First-principles data

compound & space group & system & functional & lowest ω$_{opt}$(Γ) (< 0 if imaginary) [cm^-1] \\
\hline
PbSi3C4 & P3m1 & +1.5% uniaxial strain along [11-20] & DFT-PBE & 90.55 \\